ωB97X-D3(BJ) gives the metathesis reaction BCl(CH₃)₂ + Al(CH₃)₃ → B(CH₃)₃ + Al(CH₃)₂Cl in the gas phase a B-Cl distance (reacting bond in the first reactant) of 1.78 Å, a B-Cl Mayer bond order (reacting bond in the first reactant) of 1.27, a Hirshfeld charge on the B in the first reactant of 0.20 e, a Al-C distance (reacting bond in the second reactant) of 1.96 Å, a Al-C Mayer bond order (reacting bond in the second reactant) of 1.05 and a Hirshfeld charge on the Al in the second reactant of 0.59 e.
ωB97X-D3(BJ) predicts that the gas-phase conversion of BCl₂OCH₃ to BCl(OCH₃)₂ via protonolysis by CH₃OH with release of HCl has a B-Cl distance (reacting bond in the first reactant) of 1.76 Å, a B-Cl Mayer bond order (reacting bond in the first reactant) of 1.24, a Hirshfeld charge on the B in the first reactant of 0.21 e, a H-O distance (reacting bond in the second reactant) of 0.96 Å and a H-O Mayer bond order (reacting bond in the second reactant) of 0.98.